Simulation summary

## LiSCN [Pnma, No. 62]
r2SCAN+rVV10 results
ρ: 1.85 g/cm^3
crystal binding energy relative to isolated atoms: 4.76 eV/atom

## RbCo2P2 [I4/mmm]
DFT-r2SCAN results
ρ: 4.76 g/cm^3
energy relative to competing phases: -84 meV atom⁻¹
crystal binding energy relative to isolated atoms: 3.97 eV/atom
D(E<sub>F</sub>): 0.35 per eV per atom